{"formula": "B-diniobium pentoxide", "case": "Ni in an interstitial position (Ni_i)", "xc": "r2SCAN", "remark": "a lower state may be missing", "local moment on the Ni atom (charge +2, in its PAW sphere) [μB]": 1.58, "local moment on the Ni atom (charge +1, in its PAW sphere) [μB]": 1.15}